At the HSE06 + Boltzmann transport with a constant relaxation time level, rutile TaO2 in P42/mnm (r2SCAN structure) (remark: the same calculation in r2SCAN missed its lab check on Hall coefficients for a constant mean free path; the lattice has imaginary phonons at 295 K in one or more functionals; so anisotropic that a polycrystal's value can lie far from the mean) shows an ordinary weak-field Hall coefficient at 295 K (negative if electron-like) (field along a) of -1.75 ×10⁻¹⁰ m³/C, an ordinary weak-field Hall coefficient at 295 K (negative if electron-like) (field along c) of -9.89 ×10⁻¹⁰ m³/C and an ordinary weak-field Hall coefficient at 295 K (negative if electron-like) (averaged over directions) of -4.47 ×10⁻¹⁰ m³/C.
At the LAK + Boltzmann transport with a constant relaxation time level, SrPd4B in Pnma (crystal structure from r2SCAN, cell edges b, a, c in order of increasing length) (remark: the same calculation in r2SCAN missed its lab check on Hall coefficients for a constant mean free path; the mean Hall coefficient's sign depends on the scattering that is assumed; so anisotropic that a polycrystal's value can lie far from the mean) shows an ordinary weak-field Hall coefficient at 295 K (negative if electron-like) (field along a) of 3.76 ×10⁻¹⁰ m³/C, an ordinary weak-field Hall coefficient at 295 K (negative if electron-like) (field along b) of -5.84 ×10⁻¹⁰ m³/C, an ordinary weak-field Hall coefficient at 295 K (negative if electron-like) (field along c) of -9.39 ×10⁻¹⁰ m³/C and an ordinary weak-field Hall coefficient at 295 K (negative if electron-like) (averaged over directions) of -3.82 ×10⁻¹⁰ m³/C.
According to PBEsol + Boltzmann transport with a constant mean free path, Y2B3C2 in Cmmm (r2SCAN-relaxed structure, a < c < b) (remark: the same calculation in r2SCAN missed its lab check; a component's sign depends on the scattering that is assumed) has an ordinary weak-field Hall coefficient at 295 K (negative if electron-like) (field along a) of 0.485 ×10⁻¹⁰ m³/C, an ordinary weak-field Hall coefficient at 295 K (negative if electron-like) (field along b) of -1.10 ×10⁻¹⁰ m³/C, an ordinary weak-field Hall coefficient at 295 K (negative if electron-like) (field along c) of 2.41 ×10⁻¹⁰ m³/C and an ordinary weak-field Hall coefficient at 295 K (negative if electron-like) (averaged over directions) of 0.598 ×10⁻¹⁰ m³/C.
According to HSE06 + Boltzmann transport with a constant relaxation time, BaPt4Ge12 in Im-3 (r2SCAN-relaxed structure) (remark: the same calculation in r2SCAN missed its lab check on Hall coefficients for a constant mean free path) has an ordinary weak-field Hall coefficient at 295 K (negative if electron-like) of 3.75 ×10⁻¹⁰ m³/C.
At the r²SCAN + Boltzmann transport with a constant mean free path level, La5RuPb3 in P6_3/mcm (r2SCAN-relaxed structure) (remark: this method missed its lab check; the mean Hall coefficient's sign depends on the scattering that is assumed; the bands' parts of the mean Hall coefficient nearly cancel, so unequal scattering could change even its sign; so anisotropic that a polycrystal's value can lie far from the mean) shows an ordinary weak-field Hall coefficient at 295 K (negative if electron-like) (field along a) of -0.440 ×10⁻¹⁰ m³/C, an ordinary weak-field Hall coefficient at 295 K (negative if electron-like) (field along c) of 6.20 ×10⁻¹⁰ m³/C and an ordinary weak-field Hall coefficient at 295 K (negative if electron-like) (averaged over directions) of 1.77 ×10⁻¹⁰ m³/C.
According to LAK + Boltzmann transport with a constant relaxation time, Sc3RhC4 in C2/m (structure optimized with r2SCAN, axes chosen so that b > a > c) (remark: the same calculation in r2SCAN missed its lab check on Hall coefficients for a constant mean free path; so anisotropic that a polycrystal's value can lie far from the mean) has an ordinary weak-field Hall coefficient at 295 K (negative if electron-like) (averaged over directions) of 11.6 ×10⁻¹⁰ m³/C.
At the r²SCAN + Boltzmann transport with a constant relaxation time level, K3Hg11 in Immm (structure optimized with r2SCAN, axes chosen so that c > b > a) (remark: this method missed its lab check on Hall coefficients for a constant mean free path; the mean Hall coefficient's sign depends on the scattering that is assumed) shows an ordinary weak-field Hall coefficient at 295 K (negative if electron-like) (field along a) of -8.78 ×10⁻¹⁰ m³/C, an ordinary weak-field Hall coefficient at 295 K (negative if electron-like) (field along b) of 0.996 ×10⁻¹⁰ m³/C, an ordinary weak-field Hall coefficient at 295 K (negative if electron-like) (field along c) of -0.619 ×10⁻¹⁰ m³/C and an ordinary weak-field Hall coefficient at 295 K (negative if electron-like) (averaged over directions) of -2.80 ×10⁻¹⁰ m³/C.
At the PBEsol + Boltzmann transport with a constant relaxation time level, LiCu2Si in Fm-3m (r2SCAN-relaxed structure) (remark: the same calculation in r2SCAN missed its lab check on Hall coefficients for a constant mean free path) shows an ordinary weak-field Hall coefficient at 295 K (negative if electron-like) of 1.33 ×10⁻¹⁰ m³/C.
According to LAK + Boltzmann transport with a constant relaxation time, ZrTiTe4 in P2/m (relaxed using the r2SCAN functional, b the shortest axis and a the longest) (remark: the same calculation in r2SCAN missed its lab check on Hall coefficients for a constant mean free path; without dispersion, so weakly bound layers or chains may lie too far apart; so anisotropic that a polycrystal's value can lie far from the mean) has an ordinary weak-field Hall coefficient at 295 K (negative if electron-like) (averaged over directions) of -2.18 ×10⁻¹⁰ m³/C.
According to LAK + Boltzmann transport with a constant relaxation time, Sc3PbB in Pm-3m (r2SCAN-relaxed structure) (remark: the same calculation in r2SCAN missed its lab check on Hall coefficients for a constant mean free path; the mean Hall coefficient's sign depends on the scattering that is assumed) has an ordinary weak-field Hall coefficient at 295 K (negative if electron-like) of -33.3 ×10⁻¹⁰ m³/C.
At the r²SCAN + Boltzmann transport with a constant relaxation time level, MgGa2 in Pbam (structure optimized with r2SCAN, axes chosen so that b > a > c) (remark: this method missed its lab check on Hall coefficients for a constant mean free path; so anisotropic that a polycrystal's value can lie far from the mean) shows an ordinary weak-field Hall coefficient at 295 K (negative if electron-like) (field along a) of 1.53 ×10⁻¹⁰ m³/C, an ordinary weak-field Hall coefficient at 295 K (negative if electron-like) (field along b) of -0.148 ×10⁻¹⁰ m³/C, an ordinary weak-field Hall coefficient at 295 K (negative if electron-like) (field along c) of 8.49 ×10⁻¹⁰ m³/C and an ordinary weak-field Hall coefficient at 295 K (negative if electron-like) (averaged over directions) of 3.29 ×10⁻¹⁰ m³/C.
According to LAK + Boltzmann transport with a constant mean free path, La4Rh3 in I-43d (r2SCAN-relaxed structure) (remark: the same calculation in r2SCAN missed its lab check) has an ordinary weak-field Hall coefficient at 295 K (negative if electron-like) of -1.83 ×10⁻¹⁰ m³/C.
At the r²SCAN with spin–orbit coupling + Boltzmann transport with a constant mean free path level, TiRe in Pm-3m (r2SCAN structure) (remark: the same calculation in r2SCAN missed its lab check) shows an ordinary weak-field Hall coefficient at 295 K (negative if electron-like) of 1.71 ×10⁻¹⁰ m³/C.
At the HSE06 + Boltzmann transport with a constant mean free path level, B2 RhGa in Pm-3m (r2SCAN-relaxed structure) (remark: the same calculation in r2SCAN missed its lab check; the mean Hall coefficient's sign depends on the scattering that is assumed) shows an ordinary weak-field Hall coefficient at 295 K (negative if electron-like) of -2.42 ×10⁻¹⁰ m³/C.
According to PBEsol + Boltzmann transport with a constant mean free path, Y3SnC in Pm-3m (r2SCAN structure) (remark: the same calculation in r2SCAN missed its lab check) has an ordinary weak-field Hall coefficient at 295 K (negative if electron-like) of -6.25 ×10⁻¹⁰ m³/C.
According to PBEsol + Boltzmann transport with a constant relaxation time, RhSi in P21/c (r2SCAN structure, axes a < b < c) (remark: the same calculation in r2SCAN missed its lab check on Hall coefficients for a constant mean free path) has an ordinary weak-field Hall coefficient at 295 K (negative if electron-like) (averaged over directions) of 15.2 ×10⁻¹⁰ m³/C.
At the LAK + Boltzmann transport with a constant mean free path level, YRu4Sn6 in I-42m (r2SCAN structure) (remark: the same calculation in r2SCAN missed its lab check) shows an ordinary weak-field Hall coefficient at 295 K (negative if electron-like) (field along a) of 3.33 ×10⁻¹⁰ m³/C, an ordinary weak-field Hall coefficient at 295 K (negative if electron-like) (field along c) of 8.25 ×10⁻¹⁰ m³/C and an ordinary weak-field Hall coefficient at 295 K (negative if electron-like) (averaged over directions) of 4.97 ×10⁻¹⁰ m³/C.
At the LAK + Boltzmann transport with a constant mean free path level, MoPt2Si3 in Pmc2_1 (r2SCAN-relaxed structure, a < c < b) (remark: the same calculation in r2SCAN missed its lab check; so anisotropic that a polycrystal's value can lie far from the mean) shows an ordinary weak-field Hall coefficient at 295 K (negative if electron-like) (field along a) of -3.56 ×10⁻¹⁰ m³/C, an ordinary weak-field Hall coefficient at 295 K (negative if electron-like) (field along b) of 1.38 ×10⁻¹⁰ m³/C, an ordinary weak-field Hall coefficient at 295 K (negative if electron-like) (field along c) of 1.41 ×10⁻¹⁰ m³/C and an ordinary weak-field Hall coefficient at 295 K (negative if electron-like) (averaged over directions) of -0.259 ×10⁻¹⁰ m³/C.
According to r²SCAN with spin–orbit coupling + Boltzmann transport with a constant mean free path, RbAu3Ga2 in Pnma (relaxed using the r2SCAN functional, b the shortest axis and a the longest) (remark: the same calculation in r2SCAN missed its lab check; so anisotropic that a polycrystal's value can lie far from the mean) has an ordinary weak-field Hall coefficient at 295 K (negative if electron-like) (field along a) of -8.39 ×10⁻¹⁰ m³/C, an ordinary weak-field Hall coefficient at 295 K (negative if electron-like) (field along b) of 26.4 ×10⁻¹⁰ m³/C, an ordinary weak-field Hall coefficient at 295 K (negative if electron-like) (field along c) of 2.37 ×10⁻¹⁰ m³/C and an ordinary weak-field Hall coefficient at 295 K (negative if electron-like) (averaged over directions) of 6.79 ×10⁻¹⁰ m³/C.
At the LAK + Boltzmann transport with a constant mean free path level, Ba2NiSi3 in P-62m (r2SCAN-relaxed structure) (remark: the same calculation in r2SCAN missed its lab check; the mean Hall coefficient's sign depends on the scattering that is assumed; so anisotropic that a polycrystal's value can lie far from the mean) shows an ordinary weak-field Hall coefficient at 295 K (negative if electron-like) (field along a) of -1.64 ×10⁻¹⁰ m³/C, an ordinary weak-field Hall coefficient at 295 K (negative if electron-like) (field along c) of -11.9 ×10⁻¹⁰ m³/C and an ordinary weak-field Hall coefficient at 295 K (negative if electron-like) (averaged over directions) of -5.06 ×10⁻¹⁰ m³/C.
According to r²SCAN + Boltzmann transport with a constant relaxation time, Ta3Be2 in P4/mbm (r2SCAN-relaxed structure) (remark: this method missed its lab check on Hall coefficients for a constant mean free path) has an ordinary weak-field Hall coefficient at 295 K (negative if electron-like) (field along a) of 0.395 ×10⁻¹⁰ m³/C, an ordinary weak-field Hall coefficient at 295 K (negative if electron-like) (field along c) of 1.90 ×10⁻¹⁰ m³/C and an ordinary weak-field Hall coefficient at 295 K (negative if electron-like) (averaged over directions) of 0.896 ×10⁻¹⁰ m³/C.
At the r²SCAN + Boltzmann transport with a constant mean free path level, Sc3NiSi3 in C2/m (crystal structure from r2SCAN, cell edges b, a, c in order of increasing length) (remark: this method missed its lab check) shows an ordinary weak-field Hall coefficient at 295 K (negative if electron-like) (averaged over directions) of 3.97 ×10⁻¹⁰ m³/C.
According to HSE06 + Boltzmann transport with a constant relaxation time, δ-AuSn (r2SCAN-relaxed structure) (remark: the same calculation in r2SCAN missed its lab check on Hall coefficients for a constant mean free path) has an ordinary weak-field Hall coefficient at 295 K (negative if electron-like) (field along a) of -1.30 ×10⁻¹⁰ m³/C, an ordinary weak-field Hall coefficient at 295 K (negative if electron-like) (field along c) of -1.79 ×10⁻¹⁰ m³/C and an ordinary weak-field Hall coefficient at 295 K (negative if electron-like) (averaged over directions) of -1.47 ×10⁻¹⁰ m³/C.
According to LAK + Boltzmann transport with a constant relaxation time, LuCu2 in Imma (structure optimized with r2SCAN, axes chosen so that c > b > a) (remark: the same calculation in r2SCAN missed its lab check on Hall coefficients for a constant mean free path) has an ordinary weak-field Hall coefficient at 295 K (negative if electron-like) (field along a) of -0.466 ×10⁻¹⁰ m³/C, an ordinary weak-field Hall coefficient at 295 K (negative if electron-like) (field along b) of 0.080 ×10⁻¹⁰ m³/C, an ordinary weak-field Hall coefficient at 295 K (negative if electron-like) (field along c) of 1.35 ×10⁻¹⁰ m³/C and an ordinary weak-field Hall coefficient at 295 K (negative if electron-like) (averaged over directions) of 0.321 ×10⁻¹⁰ m³/C.